First-principles data

We ran LAK with a full core hole on r2SCAN geometries on an O atom (neighbours Zn at 1.90 Å (which has 4 O), Ga at 1.95 Å (5 O), Zn at 1.98 Å (4 O), In at 2.32 Å (6 O)) in reduced-density amorphous InGaZnO4 (ρ = 5.53 g cm⁻³) (pristine, quenched model 1, 1 eV broadening, energies calibrated against the measured ZnO peak) (remark: such values missed their lab check; a learned potential made the glass) and found that its rising-edge energy at 0.25 Mb in the O K-edge absorption spectrum is 532.38 eV, its centre of gravity of the oxygen K-edge X-ray absorption spectrum over 528–548 eV is 538.65 eV, its oxygen K-edge absorption peak energy (1st of 3 peaks) is 534.4 eV, its O K-edge photoabsorption peak location (no. 2 of 3) is 539.1 eV and its oxygen K-edge NEXAFS peak position (3rd peak out of 3) is 545.7 eV.